DFT results

PBEsol ΔSCF on r2SCAN+rVV10 geometries predicts that a surface Cu atom (bonded to 9 Cu, and to O of the adsorbate; 0.1 Å above the adsorbate-free surface's top heavy atom) beside intact adsorbed acetone on bare Cu(111) (coverage 1.14 per nm²) has a binding energy of the Cu 2p3/2 photoemission line (zero at the Fermi level, calibrated using one measured line) of 932.47 eV and a copper 2p3/2 core-electron binding energy shift (ΔCEBE) from the same level in the substrate of -0.34 eV. r2SCAN+rVV10 predicts that a free-standing (100) film of 6 cation layers cut from β (C2/m) Ga2O3 (indexed on a 12.2 × 3.0 × 5.8 Å cell, in-plane lattice relaxed, with areas as cut, bare) (remark: not checked against measurements) has an average bond length of 3-fold coordinated surface O of 1.94 angstrom and a mean net Bader charge of surface O coordinated to 3 metal atoms of -1.28 e. harmonic transition-state theory on r2SCAN+rVV10//rev-vdW-DF2 gives the reaction cyclo[CH(SiCl2)CHCHCHCH]* → cyclo[CH(SiCl)CHCHCHCH]* + Cl* on Co/Si-terminated CoSi(100) (remark: the same calculation in rev-vdW-DF2 missed its lab check on barriers; the slab's lower magnetic state isn't used) a log10 k_fwd (s⁻¹) at 200 °C of 11.1, a log10 k_fwd (s⁻¹) at 300 °C of 11.2, a log10 k_fwd (s⁻¹) at 400 °C of 11.3 and a 300 °C reverse rate constant per site at unit coverages, log10(k/s⁻¹) of 10.1. r2SCAN+rVV10 gives the reaction Si-CH3 + NH3 → Si-NH2 + CH4 of one molecule with one Si-CH3 bond in hydrogenated amorphous silicon carbonitride (SiCN:H) with 39% H (modelled as Si36N22C28H54) (at one 1.87 Å bond picked for a low transition state, with the attacked Si bonded to 2 N and 2 C, and the leaving C to 3 H and 1 Si at angles of 109°, 110° and 114° to the bond, in the product) (remark: the glass is a bond-switching model) a distance of the molecule's nitrogen atom from the attacked silicon atom of 1.74 angstrom. r2SCAN+rVV10//rev-vdW-DF2 predicts that the reaction Al(CH3CH(CH2)CH3)Cl2* → AlCl2* + CH3CH(CH2)CH3* on Al/Sc-terminated Al3Sc(111) (remark: the same calculation in rev-vdW-DF2 missed its lab check) has an intrinsic activation energy of the surface step, from the adsorbed reactant of 0.92 eV and an ETS relative to the gas-phase reactant of -1.05 eV. harmonic transition-state theory on RPBE//rev-vdW-DF2 gives the reaction Me-amd* + HI* → HMe-amd* + I* on Ru(0001) (HMe-amd: N,N'-dimethylacetamidine, Me-amd: N,N'-dimethylacetamidinate) a 200 °C forward rate constant per site at unit coverages, log10(k/s⁻¹) of 5.7, a 300 °C forward rate constant per site at unit coverages, log10(k/s⁻¹) of 6.6, a 400 °C forward rate constant per site at unit coverages, log10(k/s⁻¹) of 7.3 and a 300 °C reverse rate constant per site at unit coverages, log10(k/s⁻¹) of -5.7. r2SCAN gives a calcium dopant on a carbon site in 4H-SiC [P6_3mc, No. 186] (4H polytype, hexagonal (h) C site, charge -1, 1 unpaired electron, Ca relaxed off the site) (remark: rough, as an atom is too loosely held to be harmonic; its structure depends on the supercell's size) a k_stretch(Ca–C) for the C closest to Ca among those adjacent to it or to its initial site of 4.1 eV/Å², a spring constant for stretching between calcium and each of the 2 closest silicon atoms adjacent to it or to its initial position of 9.4 eV/Å², a Ca–C bond-stretching force constant k (2nd closest C among the neighbours of Ca and of its original site) of 2.6 eV/Å², a Ca–Si bond-stretching force constant (3rd closest Si atom among the neighbours of Ca and of its original site) of 9.1 eV/Å² and a Ca–Si stretching force constant for the 4th nearest Si among the neighbors of Ca and of its initial site of 7.3 eV/Å². HSE06 ΔSCF predicts that a Si atom (bonded to 4 O at 1.58 to 1.70 Å; 3.2 Å into the amorphous HfSiO4 from the interface) in a stack of HfSiO4-covered Si(001) (remark: atoms' shifts narrowly missed their lab check; one small model of the interface; the frozen core made Si's shifts 12% too large in test molecules; includes this model's interface dipole) has a Si 2p chemical shift from the average binding energy in the bulk-like region of the elemental Si of 3.61 eV. ωB97M-V//ωB97X-D3(BJ) predicts that the gas-phase dissociative ionization e⁻ + Al(O)Me → AlO + CH3⁺ + 2 e⁻ (remark: not checked against measurements) has a thermochemical onset at 0 K of 12.88 eV. PBE0-D3(BJ)//ωB97X-D3(BJ) gives the gas-phase dissociation CH2(SiH3)2 → CH2SiH3 + SiH3 (parent molecule: 1,3-disilapropane) (remark: not checked against measurements) a 0 K bond dissociation energy of 3.59 eV. HSE06 predicts that oxygen vacancy (V_O) in a-In2O3 (sample #1, 180 atoms) (remark: a learned potential made the glass; not checked against measurements; corrected for the glass's own relaxation; a lower path may be missing) has a long-range migration enthalpy Em from the ground-state site, q = +2 of 0.93 eV. PBEsol predicts that wurtzite AlN with Lu on 8.33% of the cation sites ((0001) film at -3% biaxial strain, one quasi-random Al44Lu4N48 cell) (remark: not checked against measurements) has an ε⊥^S (static, E ⊥ c) of 8.36 and a static relative permittivity εr along c at constant strain of 9.83.